Simulation summary

compound	symmetry	case	functional	relative weight of four-phonon processes in the scattering of heat-conducting phonons at 300 K (r2SCAN Boltzmann transport) [%]	MFP below which phonons contribute 50% of κ_lat at 300 K (r²SCAN, BTE) [nm]
Ti5GaSb3	No. 193	temperature: 300	r2SCAN	3.9	26.0